Computed values

With r2SCAN+rVV10, we obtain for a C atom (in a molecule with no bond to the surface; bonded to 2 H, N and C; one of 3 alike) of intact adsorbed NEt3 on amorphous SiO2 surface with OH at an areal density of 4.1 nm⁻² (adsorption density 0.69 nm⁻²) (remark: one small patch, and a learned potential made the glass; the surface is metastable, as it has a lower form; at best metastable, as a reacted form is lower) a d_min(C–H) of 1.09 Å, a maximum C–H bond length of 1.10 Å, a bond distance R(C–N) of 1.47 Å, a C–C bond length of 1.52 Å and a height above the topmost non-hydrogen atom of the adsorbate-free surface of 2.4 Å.

With r2SCAN+rVV10, we obtain for a C atom (bonded to 2 H, C and Ru; one of 2 alike) of intact adsorbed tricarbonyl(2,3-dimethylbutadiene)ruthenium on pristine Ru(0001) (adsorption density 0.99 nm⁻²) (remark: at best metastable, as a reacted form is lower) a d_min(C–H) of 1.08 Å, a maximum C–H bond length of 1.09 Å, a C–C bond length of 1.43 Å, a bond distance R(C–Ru) of 2.21 Å and a height above the topmost non-hydrogen atom of the adsorbate-free surface of 4.0 Å.